First-principles data

- AlMo5Nb6 (No. 71), (001) facet, 20.3 Å film: r2SCAN density of states N(E) averaged over approximately E_F ± 0.2 eV 0.726 states/eV per atom
- Zr3CP (Cmcm), (100) surface, 5.2 Å film: vdW-DF3-opt2 density of states N(E) averaged over approximately E_F ± 0.2 eV 0.821 states/eV per atom
- Co2PtRh, (100) thin film, about 7 Å thick, with Ni for the outermost Co: HISS density of states N(E) averaged over approximately E_F ± 0.2 eV 0.268 states/eV per atom, spin polarization around the Fermi energy 11.70 %, maximum spin magnetic moment on a single atom 2.408 Bohr magnetons
- Mo3Ta (No. 129), (100) facet, 9.5 Å film: r2SCAN+SOC density of states N(E) averaged over approximately E_F ± 0.2 eV 0.858 states/eV per atom
- PtScSn (No. 186), (11-20) facet, 9.0 Å film: MGGAC density of states N(E) averaged over approximately E_F ± 0.2 eV 0.585 states/eV per atom
- AgAu3 (No. 187): r2SCAN density of states N(E) averaged over approximately E_F ± 0.2 eV 0.280 states/eV per atom, average Fermi velocity 13.21 10⁵ m/s
- IrSn4 (No. 125), (100) facet, 6.3 Å film: TASK density of states N(E) averaged over approximately E_F ± 0.2 eV 0.483 states/eV per atom
- AuIn2Ni (No. 164), (10-10) facet, 7.2 Å film: HSE06 (remark: doubtful) density of states N(E) averaged over approximately E_F ± 0.2 eV 0.379 states/eV per atom
- Al2Cu2Ni (No. 8), (010) facet, 3.5 Å film: HISS (remark: doubtful) density of states N(E) averaged over approximately E_F ± 0.2 eV 0.264 states/eV per atom
- CoTi2 (No. 140), (100) facet, 5.8 Å film: HSE06 density of states N(E) averaged over approximately E_F ± 0.2 eV 0.895 states/eV per atom
- AgAl3Co2 (No. 123), (110) facet, 8.0 Å film: r2SCAN density of states N(E) averaged over approximately E_F ± 0.2 eV 0.513 states/eV per atom
- Zr4N5, (100) film, about 11 Å thick: LDA density of states N(E) averaged over approximately E_F ± 0.2 eV 0.156 states/eV per atom